DFT results

| crystal | space group | theory | remark | hole effective mass (harmonic mean over directions) [mₑ] |
|---|---|---|---|---|
| FeRuSe4 | P2/m | LDA | doubtful: the gap is so narrow that the bands may be inverted | 0.757 |